{"formula": "YMg3AsO16S3", "sg": "P-4m2, tetragonal", "xc": "r²SCAN", "density [g/cm³]": 3.70, "cohesive energy [eV/atom]": 4.94}
{"formula": "AlY10Ge5", "sg": "Amm2, orthorhombic", "xc": "r²SCAN", "net moment [μB per atom]": 0.0}